Calculated properties

Crystal & Symmetry & Functional & Elastic shear modulus [GPa] & Young's modulus of elasticity [GPa] \\
\hline
CuAl$_{5}$O$_{8}$ (copper aluminum oxide) & #216 & r2SCAN & 93 & 244 \\
NiGaF$_{7}$ (nickel gallium fluoride) & #51 & r²SCAN+rVV10 & 20 & 51 \\